Calculated properties

a single Ag adatom on Pt(111) by r²SCAN+rVV10 (remark: the program warned about an electronic state) → nearest Pt neighbor distance in the transition-state geometry of the most favorable hop 2.64 Å, height h at the TS of the most favorable hop, above the top atom of the clean surface 2.16 Å, Bader charge at the saddle point for the most favorable hop 0.34 e, absolute Hirshfeld spin moment of the adatom at the saddle point of the easiest hop 0.00 μ_B